{"formula": "monolayer NbOI2 in the NbOI2-type structure", "case": "at +4% strain along the halogen-bridged axis with the other axis held, uniform polarization reversal at fixed lattice", "xc": "r2SCAN", "remark": "not checked against measurements", "uniform polarization reversal barrier [meV per 8-atom cell]": 21.77}
{"formula": "surface-hydroxylated α-Al2O3(0001) with bridge-bonded OH at an areal density of 15.3 nm⁻²", "case": "band of the bend of OH bonded to two Al (2 modes per cell) at the reacting site after the step O-H* + O-SiMe2(NMe2)* → (O)2SiMe2* + HNMe2 (earlier: SiMe2(NMe2)2 binds at O-H and loses NMe2 as HNMe2), 1.4 nm² supercell", "xc": "r2SCAN+rVV10", "remark": "such values missed their lab check in r2SCAN+rVV10; the product may have lower forms; less sure, as it couples to atoms that were held", "harmonic vibrational frequency of the band's lowest mode [cm⁻¹]": 800, "highest harmonic normal-mode frequency within the band [cm⁻¹]": 820}
{"formula": "gaseous Mo(CO)5(py)", "case": "name: pentacarbonyl(pyridine)molybdenum", "xc": "ωB97X-D3(BJ)", "charge on the Mo atom from Hirshfeld population analysis (HPA) [e]": 0.19, "least positive net Hirshfeld charge on one coordinated CO [e]": -0.14, "maximum Hirshfeld partial charge among the CO ligands [e]": -0.07, "Hirshfeld partial charge on the C5H5N ligand [e]": 0.21}
{"formula": "C2H6* on Rh(100)", "xc": "detailed balance with unit sticking on rev-vdW-DF2", "remark": "this method missed its lab check on binding energies", "log10(kd/s⁻¹) for desorption at 200 °C": 11.1, "log10(kd/s⁻¹) for desorption at 300 °C": 11.5, "log10(kd/s⁻¹) for desorption at 400 °C": 11.8}
{"formula": "fluorinated monoclinic HfO2(-111), with 18.3 F per nm²", "case": "reaction HfBr* + F* + HBr(g) → HfBr2* + HF(g) at a top Hf atom (originally bonded to 6 F; already out on the surface, 6.3 Å from its lattice site), in a rebuilt form of the surface, 1.31 nm² cell", "xc": "rev-vdW-DF2//r2SCAN+rVV10", "remark": "not checked against measurements; the surface has many rebuilt forms, and lower ones may exist; the surface is metastable, as it has a lower form", "ΔE of ligand uptake [eV]": 0.29}
{"formula": "solid Re(C7H11)(CO)3 (C7H11 has SMILES C=C(C)[CH-]C(=C)C)", "case": "molecular crystal, space group P21/m, 2 formula units per primitive cell, hypothetical packing copied from the Mn analogue", "xc": "rev-vdW-DF2", "remark": "this method missed its lab check on differences between like compounds; probably too high, as the crystal has no thermal expansion or disorder", "molar sublimation entropy Δ_subS_m(298 K, 1 bar) [J/(mol K)]": 207}
{"formula": "bare (111)-oriented Ir", "case": "band of the C-H stretch of CH3 bonded to N (the higher in wavenumber of 2 such; 2 modes per cell) at the reacting site before the step SiMe3* → SiMe2* + Me* (earlier: SiMe3(NMe2) dissociates at its bond to NMe2), 1.0 nm² supercell", "xc": "PBEsol", "average length of the stretching bonds [Å]": 1.107}
{"formula": "amorphous In-Ga-Zn-O (In:Ga:Zn = 2:3:1)", "case": "Zn atom (bonded to 4 O; 3.71 Å from the defect) at an O vacancy (charge 0; the missing O was bonded to 1 In and 2 Ga; nearest metals Ga at 1.6 Å, In at 1.7 Å, Ga at 2.8 Å, Ga at 3.2 Å and Ga at 3.6 Å)", "xc": "r2SCAN", "remark": "such values missed their lab check; a learned potential made the glass; includes a lasting rearrangement of the glass", "zinc-67 quadrupolar coupling C_Q [MHz]": 21.2, "asymmetry ηQ of the quadrupole coupling tensor": 0.30}
{"formula": "hydroxylated monoclinic-phase HfO2 (-111), OH site density 2.3 per nm² terminal plus 2.3 per nm² bridging", "case": "reaction O-H* + Ru(EtCp)2 → O-Ru(EtCp)* + EtCpH (first ligand exchange), surface cell area 1.31 nm²", "xc": "RPBE//r2SCAN+rVV10", "remark": "r2SCAN+rVV10 missed its lab check on barriers; the path ends above the lowest product, and the step's own rise may be far lower; the reference surface relaxed to a lower form", "energetic span of the reaction path, desorption included (largest rise from any state to a later one) [eV]": 2.64}
{"formula": "polar orthorhombic (Pca21) Hf0.5Zr0.5O2 with Zn on 3.12% of the cation sites and compensating vacancies on 1.56% of the O sites", "case": "(001) film, 0% biaxial strain, Zr16Hf15ZnO63 SQS cell, homogeneous polarization switching via Pbcm with O crossing the cation planes", "xc": "PBEsol", "remark": "not checked against measurements", "barrier height for polarization switching [meV per formula unit]": 145.7, "ΔE(reversed − initial), same dopant site occupancy [meV per formula unit]": 0.6, "Ps = ΔP/2 along the c axis [μC cm⁻²]": 66.3}
{"formula": "tetragonal rutile SnO2", "case": "Cr_Sn defect, charge 0, spin 1, about D2h symmetry, nucleus: O with 1 Cr at 1.93 Å and 2 Sn at 2.11 Å, 1.93 Å from the atom with the most spin, mean of 2 alike", "xc": "HSE06", "Np↑ − Np↓ in the atom's PAW sphere [electrons]": -0.049}
{"formula": "amorphous In-Zn oxide (In:Zn = 1:2)", "case": "In atom (bonded to 4 O and 1 H; to 5 O without the defect; 1.89 Å from the defect) at an O vacancy holding one H (charge +1; as H on metal; the missing O was bonded to 2 In and 1 Zn; nearest metals Zn at 1.8 Å, In at 2.0 Å, In at 2.3 Å, In at 3.2 Å and Zn at 3.5 Å)", "xc": "r2SCAN", "remark": "such values missed their lab check, which had only other elements; a learned potential made the glass", "¹¹⁵In nuclear quadrupole coupling constant (C_Q) [MHz]": -78, "asymmetry ηQ of the quadrupole coupling tensor": 0.23}
{"formula": "1L AlGaTe3 (α-In2Se3 prototype, bottom→top Te-Al-Te-Ga-Te)", "case": "relaxed from a polar seed structure with metal-anion tetrahedra below and octahedra above", "xc": "LDA", "remark": "not checked against measurements; the polar form is unstable; another form is lower than the polar one", "cell parameter a [Å]": 4.042}
{"formula": "ordered ZnSe0.25S0.75", "sg": "#215", "case": "Mo_Zn defect, chemically ordered alloy, elemental reservoirs (Δμi = 0 for all species)", "xc": "rev-vdW-DF2 with HSE06 band edges", "remark": "not checked against measurements", "formation energy with the Fermi level at midgap [eV]": 3.44, "favored charge state for the Fermi level at the gap center [e]": 1}
{"formula": "SiH3Cl* → SiH3* + Cl* on TaSi2(10-12), Si-terminated, 7.9 CH3 nm⁻² precoverage", "case": "1.53 nm² surface supercell", "xc": "rev-vdW-DF2", "remark": "not checked against measurements; the surface itself rearranges; an adsorbed state may be short-lived; it may split as it lands; the layer has a lower arrangement that the search missed", "reaction energy for separately adsorbed reactants and products [eV]": -0.75}
{"formula": "the aqueous conversion of [Sn(C2H3O2)(OH)(H2O)] (distorted trigonal pyramidal, singlet, ligand bound by 1 carboxyl O) to [Sn(C2H3O2)(OH)] (trigonal pyramidal, singlet, ligand bound by 2 carboxyl O)", "case": "balanced by liquid water; ligand, in any protonation state: acetate", "xc": "ωB97M-V/SMD//B3LYP-D4 with no outer waters", "remark": "not checked against measurements", "ΔG⦵ at 25 °C [kJ mol⁻¹]": 1.1}
{"formula": "wurtzite AlN", "sg": "P63mc", "case": "Tc on Al's site, charge -2, spin 2, about Cs symmetry, nucleus: Al with 4 N at 1.87 to 1.90 Å, 5.09 Å from the atom with the most spin, mean of 2 alike", "xc": "PBEsol on HSE06 geometries", "remark": "the sign means little, as η is near 1", "quadrupole coupling constant CQ(²⁷Al) [MHz]": -2.08}
{"formula": "gaseous Al(NEtMe)2", "case": "name: bis(ethylmethylamido)aluminium", "xc": "binary-encounter-Bethe (BEB) theory on G0W0 levels//ωB97X-D3(BJ)", "remark": "not checked against measurements", "electron energy at the ionization cross section maximum [eV]": 70}
{"formula": "monoclinic HfO2(010) between Mo(110) electrodes with 5.6 more O per nm²", "case": "O atom (bonded to 1 Hf at 1.97 Å and 2 Mo at 2.00 to 2.08 Å; 4.1 Å from the defect's centre; 1.2 Å outside the electrode's outer plane) at Al on Hf's site (3.3 Å into the monoclinic HfO2(010) from the electrode's outer plane) in a stack", "xc": "PBEsol ΔSCF on r2SCAN geometries", "remark": "atoms' shifts narrowly missed their lab check; one small model of the interface; atoms move off their sites", "EB(O 1s, with defect) − EB(O 1s, same atom without defect) [eV]": 0.39, "O 1s initial-state shift referenced to the same atom without the defect [eV]": 0.57, "O 1s chemical shift due to final-state effects, relative to the same atom in the defect-free system [eV]": -0.18}
{"formula": "amorphous oxide of Ga and Zn in the atomic ratio 1:1", "case": "O atom (bonded to 2 Ga and 1 Zn at 1.83 to 1.92 Å), non-defective cell, melt-quench realization 7", "xc": "HSE06 on r2SCAN geometries", "remark": "such values missed their lab check; a learned potential made the glass; the sign means little, as η is near 1", "nuclear quadrupole coupling constant C_Q of ¹⁷O [MHz]": 4.40}
{"formula": "substitutional Sb on the Ir site in amorphous Ir45Ta55", "case": "unweighted average over sites", "xc": "r2SCAN", "remark": "not checked against measurements; a learned potential made the glass; only 2 sites gave a value; sites were chosen for an easy hop of the host's atom", "Eb(solute–V_Ir), neighbouring pair, positive for attraction [eV]": 0.30, "migration barrier into a neighboring Ir vacancy [eV]": 0.39}
{"formula": "Si-Si bond of the SiGe cluster model Si(OH)3-Si(GeH3)3 undergoing oxidation by peroxyacetic acid in aqueous solution", "case": "multistep oxidation in 1 M etchant with 3 extra explicit solvent waters", "xc": "r2SCAN-D4/SMD//B3LYP-D4", "remark": "this method missed its lab check; the change with temperature is unreliable", "lg(k/s⁻¹) per bond from Eyring theory at 80 °C and c(etchant) = 1 mol/L": 1.9}
{"formula": "the reaction SiH3SiH2SiH2* → SiH2SiH2* + SiH3* on Ni/Si-terminated NiSi(010) (axes b < a < c)", "xc": "r2SCAN+rVV10//rev-vdW-DF2", "remark": "not checked against measurements; an adsorbate has partly split; a pose with a barely broken bond is lower", "reaction energy for separately adsorbed reactants and products [eV]": -0.40}
{"formula": "Ge–Ge bond cleavage in GeH(OH)2-GeH3 (Ge cluster model) by H2O, assisted by NH3, in aqueous solution", "case": "3 added explicit waters, c(etchant) = 1 mol/L, along the associative path", "xc": "ωB97M-V/SMD//B3LYP-D4", "remark": "this method missed its lab check", "G_rel of the reactant complex (RC) at 25 °C, with the infinitely separated reactants set to zero [kJ mol⁻¹]": 21.0, "relative Gibbs energy of intermediate 1 (adduct, 25 °C, separated reactants = 0) [kJ mol⁻¹]": 55.9, "Gibbs free energy of TS2 (Ge–Ge bond cleavage) relative to the separated reactants at 25 °C [kJ mol⁻¹]": 99.1, "Gibbs free energy of the second intermediate (bond cleaved, new group on the central atom) relative to the separated reactants at 25 °C [kJ mol⁻¹]": 89.3, "Gibbs free energy of TS3 (H transfer) relative to the separated reactants at 25 °C [kJ mol⁻¹]": 107.7, "product-complex free energy at 25 °C, referenced to the free reactants [kJ mol⁻¹]": 11.4}
{"formula": "polar orthorhombic (Pca21) HfO2 with Er on 6.25% of the cation sites and compensating vacancies on 1.56% of the O sites", "case": "epitaxially strained to the (111) plane of the polar phase at 0% biaxial strain, in its own lowest-energy orientation, single Hf30Er2O63 SQS", "xc": "r2SCAN+rVV10", "remark": "not checked against measurements", "shortest pseudocubic lattice parameter [Å]": 5.033, "pseudocubic lattice parameter bpc, with apc ≤ bpc ≤ cpc [Å]": 5.077, "long-axis lattice parameter of the pseudocubic cell [Å]": 5.239}
{"formula": "amorphous In-Ga-Zn oxide (In:Ga:Zn = 1:2:1)", "case": "O atom (bonded to 2 Ga at 1.79 to 1.87 Å), defect-free, quenched sample 5", "xc": "HSE06 on r2SCAN geometries", "remark": "such values missed their lab check; a learned potential made the glass", "nuclear quadrupole coupling constant C_Q of ¹⁷O [MHz]": -5.62}
{"formula": "regular Si-N bond near the nitridated SiO2/4H-SiC interface on either polar face of 4H-SiC", "case": "1.6 Å into the amorphous SiO2 from interface 1, the Si face, (0001), of 4H-SiC against nitrided SiO2, total charge 0, reaction: Si-N + HF → Si-F + H-N", "xc": "HSE06", "remark": "one path at one site in one model; may include a change elsewhere in the stack; not checked against measurements", "Ea,fwd [eV]": 1.27, "reverse activation energy [eV]": 1.32, "reaction energy [eV]": -0.05}
{"formula": "diamond-cubic Ge", "case": "Si_Ge–V_Ge, spin-polarized, total moment 2 μB at charge state -2 and 1 μB at charge state -3", "xc": "DD-r2SCAN", "remark": "the spin is unsure; the pair isn't bound at some charges; depends on the cell's size", "(-3/-2) thermodynamic transition level above the valence band edge [eV]": 0.55, "(-3/-2) thermodynamic transition level below the conduction band edge [eV]": 0.15}
{"formula": "adsorbate-free Mo (110) facet", "case": "Si atom (in C2H6NSi; bonded to N, and to 3 Mo of the surface) of reacted SiH3(NMe2) (split into C2H6NSi (on Mo) and 3 × H (on Mo)), adsorption density 0.89 nm⁻²", "xc": "RPBE ΔSCF on r2SCAN+rVV10 geometries", "remark": "not checked against measurements; other products may be lower", "core-level Si 2p3/2 binding-energy shift (relative to Si bonded to 3 H and N in gaseous SiH3(NMe2), after adding the adsorbate-free surface's work function) [eV]": -3.06}
{"formula": "gaseous SiMe2(NC4H8)", "case": "name: dimethyl(pyrrolidino)silicon", "xc": "G0W0@ωB97X-D3(BJ)//ωB97X-D3(BJ)", "remark": "not checked against measurements", "EB of occupied level 7 (numbered from the HOMO, degenerate levels grouped) [eV]": 11.8, "EB of occupied level 8 (numbered from the HOMO, degenerate levels grouped) [eV]": 12.2, "EB of occupied level 9 (numbered from the HOMO, degenerate levels grouped) [eV]": 13.3, "EB of occupied level 10 (numbered from the HOMO, degenerate levels grouped) [eV]": 13.8, "EB of occupied level 11 (numbered from the HOMO, degenerate levels grouped) [eV]": 14.2, "EB of occupied level 12 (numbered from the HOMO, degenerate levels grouped) [eV]": 14.4}
{"formula": "monoclinic Ga2O3", "case": "Mg_Ga–Mg_Ga, charge 0, spin 1, on the Ga site with 4 O at a mean 1.84 Å and the Ga site with 6 O at a mean 2.00 Å, about C1 symmetry, nucleus: Ga with 4 O at 1.81 to 1.90 Å, 4.82 Å from the atom with the most spin", "xc": "HSE06", "remark": "the isotropic part lacks core polarization", "gallium-69 contact hyperfine constant [MHz]": -32.7, "dipolar hyperfine coupling T(⁶⁹Ga) (A∥ = A_iso + 2T) [MHz]": 0.43}
{"formula": "monolayer-H-terminated 4H-SiC(0001), one H per surface Si atom, after adsorbing 3.1 HCl per nm²", "case": "surface unit cell of 0.98 nm²", "xc": "r2SCAN+rVV10", "remark": "a rebuilt layer, which a real surface needn't reach; on the hexagonally stacked one of this polytype's two terraces", "mean Bader charge of added H bonded to 1 C [e]": 0.03, "mean H-C bond length for added H bonded to 1 C [Å]": 1.092}